Formula, Case, Functional, Remark, Result
"substrate-free ZrO2 film 8 cation layers thick, cut parallel to the (110) plane of the cubic Fm-3m crystal", uncovered surfaces, PBEsol on r2SCAN+rVV10 geometries, "not checked against measurements; the film left that phase as it relaxed, and what it became depends on the search", "excess energy per surface area (mean of both faces, relative to the crystal) 1.195 J/m²; energy relative to the bulk monoclinic (P21/c) phase 483.6 meV per cation; magnitude of the difference between its faces' vacuum levels 0.00 eV"
"free-standing HfO2 slab (parent phase: tetragonal P42/nmc, orientation: (100), cation layers: 8)", "Miller indices referred to a 3.6 × 3.6 × 5.2 Å cell, under +1.5% biaxial strain, clean surfaces", LDA on r2SCAN+rVV10 geometries, "not checked against measurements; the film left that phase as it relaxed, and what it became depends on the search", "excess energy per surface area (mean of both faces, relative to the equally strained crystal) 1.479 J/m²; energy relative to the bulk monoclinic (P21/c) phase without strain 585.1 meV per cation; magnitude of the difference between its faces' vacuum levels 0.00 eV"
"substrate-free Hf0.5Zr0.5O2 film with a thickness of 7 cation layers, cut parallel to the (101) plane of the polar Pca21 crystal", "polar axis: c, ordering: alternate Hf and Zr planes, adsorbates: none", PBEsol on r2SCAN+rVV10 geometries, not checked against measurements; includes the effect of the field from its faces' net charge, "excess energy per surface area (mean of both faces, relative to the crystal) 1.810 J/m²; energy relative to the bulk monoclinic (P21/c) phase 649.2 meV per cation"